DFT results

| formula | space group | functional | average bond length from W to its 12 closest atoms [Å] | average bond length from Cr to its 12 closest atoms [Å] |
|---|---|---|---|---|
| CrWCu8 | P2/m | r2SCAN | 2.620 | 2.609 |